compound  system  theory  remark  result
bare Mo(110)  reaction C5H9O* → C4H9* + CO* at a full inhibitor layer of pivalic acid (bound by tBuCOOH → C5H9O* + O* + ½ H2; 2.6 per nm²), 1.54 nm² cell  transition-state theory on r2SCAN+rVV10  this method missed its lab check on layers' densities and losses; the products may lie far above their lowest places; with estimated vibrations  log10 of the reverse rate constant in s⁻¹ at 250 °C 11.9
bare Cu(100)  reaction Ru(EtCp)2 → C14H17Ru* + H* (by C-H scission; Ru(EtCp)2 = bis(ethylcyclopentadienyl)ruthenium) at a full inhibitor layer of (dimethylamino)trimethylsilane (bound by SiMe3(NMe2) → SiC5H14N* + ½ H2; 2.0 per nm²), 1.01 nm² cell, gas at 10 Pa  transition-state theory on rev-vdW-DF2//r2SCAN+rVV10  not checked against measurements; with estimated vibrations  log10 of the reverse rate constant in s⁻¹ at 250 °C 8.6; log10 of the reaction probability at 250 °C -17.6
(110) face of tungsten with a half monolayer of atomic oxygen adsorbed in threefold hollow positions (2×1 periodicity)  reaction MoOCl4 → MoOCl3* + Cl*, 1.13 nm² cell, gas at 10 Pa  transition-state theory on rev-vdW-DF2//r2SCAN+rVV10  this method missed its lab check on sticking probabilities; a structure isn't fully relaxed; with estimated vibrations  log10 of the reverse rate constant in s⁻¹ at 250 °C 3.1; log10 of the reaction probability at 250 °C 0.0
a-HfO$_2$ with a surface OH coverage of 6.7 per nm²  reaction O-H* + MoCl5 → O-MoCl4* + HCl at a full inhibitor layer of bis(dimethylamino)dimethylsilane (bound by SiMe2(NMe2)2 + H* → SiC4H12N* + C2H7N; 1.7 per nm²), less one molecule per cell,, 1.19 nm² cell, gas at 10 Pa  transition-state theory on optB88-vdW//r2SCAN+rVV10  not checked against measurements; an unconfirmed saddle; one patch of a glass that a learned potential made; with estimated vibrations  log10 of the reverse rate constant in s⁻¹ at 400 °C 9.7; log10 of the reaction probability at 400 °C 0.0
bare noncrystalline Al$_2$O$_3$  reaction Ru(PhEt)(Et-chd) → Ru(PhEt)* + Et-chd (Ru(PhEt)(Et-chd) = (1-ethyl-1,4-cyclohexadiene)(ethylbenzene)ruthenium), 1.11 nm² cell, gas at 10 Pa  transition-state theory on ωB97M-V//r2SCAN+rVV10  r2SCAN+rVV10 missed its lab check on sticking probabilities; a higher saddle may lie on the way; a lower path may exist; crowded by its periodic images; one patch of a glass that a learned potential made; the saddle may be that of another motion  log10 of the reverse rate constant in s⁻¹ at 250 °C 4.8; log10 of the reaction probability at 250 °C -2.5
clean Ru(0001)  reaction HfCl4 → HfCl3* + Cl* at a full inhibitor layer of acetone (bound by acetone → C3H5O* + ½ H2; 4.4 per nm²), less one molecule per cell,, 1.57 nm² cell, gas at 10 Pa  transition-state theory on rev-vdW-DF2//r2SCAN+rVV10  not checked against measurements; from a constrained structure, not a true saddle; the inhibitors move aside, over an unknown barrier; with estimated vibrations  log10 of the reverse rate constant in s⁻¹ at 250 °C 11.1; log10 of the forward turnover frequency in s⁻¹ at 250 °C, neglecting the reverse reaction 4.1
Co native oxide surface model: wurtzite CoO(0001), 5.7 OH/nm², all bridging  reaction MoCl5 → MoCl4* + Cl* at a full inhibitor layer of 3-hexyne (bound by hexyne + H* → C6H11*; 2.8 per nm²), less one molecule per cell,, 1.40 nm² cell, gas at 10 Pa  transition-state theory on HSE06-D3(BJ)//r2SCAN+rVV10  not checked against measurements; a surface atom is drawn up, over an unknown barrier; with estimated vibrations  log10 of the reverse rate constant in s⁻¹ at 400 °C 10.9
clean TiN(100)  reaction Mo(MeCp)(CO)2(NO) → O* + C8H7MoNO2* (Mo(MeCp)(CO)2(NO) = dicarbonyl(methylcyclopentadienyl)(nitrosyl)molybdenum) at a full inhibitor layer of aniline (bound by aniline → C6H6N* + ½ H2; 4.5 per nm²), less one molecule per cell,, 1.78 nm² cell, gas at 10 Pa  transition-state theory on rev-vdW-DF2//r2SCAN+rVV10  not checked against measurements; from a constrained structure, not a true saddle; other bonds change too; the top may be a constrained point on the way into the layer; with estimated vibrations  log10 of the reverse rate constant in s⁻¹ at 250 °C -11.9
bare TaN(100) (cubic, distorted)  reaction [C2H5O]* + HfCl4 → Cl* + [C2H5O]HfCl3 at a full inhibitor layer of ethanol (bound by EtOH → C2H5O* + ½ H2; 7.8 per nm²), less one molecule per cell,, 1.54 nm² cell, gas at 10 Pa  transition-state theory on optB88-vdW//r2SCAN+rVV10  not checked against measurements; a higher saddle may lie on the way; an unconfirmed saddle; in the adsorbed product the ligand only bridges to the surface; its electronic state is in doubt; the ideal slab's distortion is peculiar to this cell; with estimated vibrations  log10 of the reverse rate constant in s⁻¹ at 250 °C 6.2
Si$_{0.5}$Ge$_{0.5}$(100)-(2×1):H (1 H per dimer atom)  reaction Si-H* + MoF6 → Si-F* + MoHF5, 1.22 nm² cell, gas at 10 Pa  transition-state theory on rev-vdW-DF2//r2SCAN+rVV10  this method missed its lab check on sticking probabilities; one random arrangement of the alloy; the path was followed in a higher electronic state  log10 of the reverse rate constant in s⁻¹ at 250 °C 8.8; log10 of the reaction probability at 250 °C -8.0
β-Si$_3$N$_4$(0001) functionalized with Si-H (6.0 nm⁻²) and NH (6.0 nm⁻²)  reaction Si-H* + MoCl5 → Si-Cl* + MoHCl4, 1.50 nm² cell, gas at 10 Pa  transition-state theory on HSE06-D3(BJ)//r2SCAN+rVV10  r2SCAN+rVV10 missed its lab check on sticking probabilities; with estimated vibrations  log10 of the reverse rate constant in s⁻¹ at 250 °C 2.3; log10 of the reaction probability at 250 °C -5.5
amorphous MoO$_3$ slab with a surface OH density of 4.1 per nm², modeling the native oxide on molybdenum  reaction Ru(EtCp)2 → C14H17Ru* + H* (by C-H scission; Ru(EtCp)2 = bis(ethylcyclopentadienyl)ruthenium) at a full inhibitor layer of ethanol (bound by EtOH + OH* → C2H5O* + H2O; 3.4 per nm²), less one molecule per cell,, 1.46 nm² cell, gas at 10 Pa  transition-state theory on optB88-vdW//r2SCAN+rVV10  not checked against measurements; from a constrained structure, not a true saddle; its electronic state is in doubt; one patch of a glass that a learned potential made; with estimated vibrations  log10 of the reverse rate constant in s⁻¹ at 250 °C 0.5
(0001)-oriented wurtzite ZnO with a hydroxyl-terminated surface carrying 5.6 bridged OH groups/nm²  reaction [C4H9S]* + MoO2Cl2 → Cl* + [C4H9S]MoO2Cl at a full inhibitor layer of butanethiol (bound by BuSH + OH* → C4H9S* + H2O; 5.5 per nm²), less one molecule per cell,, 1.44 nm² cell, gas at 10 Pa  transition-state theory on optB88-vdW//r2SCAN+rVV10  not checked against measurements; from a constrained structure, not a true saddle; in the adsorbed product the ligand only bridges to the surface; other bonds change too; the polar slab has an unscreened field; the top may be a constrained point on the way into the layer; with estimated vibrations  log10 of the reverse rate constant in s⁻¹ at 400 °C 5.8
amorphous TiO$_2$ (4.1 OH/nm²) after O-H* + RuCpEt(CO)2 → O-Ru(C$_5$H$_5$)(CO)$_2$* + C$_2$H$_6$  reaction Ru(C5H5)(CO)2* + H2 → RuH(C5H5)(CO)2* + H* (with that H on an atom that held the fragment), 1.46 nm² cell, gas at 10 Pa  transition-state theory on optB88-vdW//r2SCAN+rVV10  not checked against measurements; a product has no bond to the surface, and might desorb; one patch of a glass that a learned potential made; other bonds change too  log10 of the reverse rate constant in s⁻¹ at 250 °C -1.3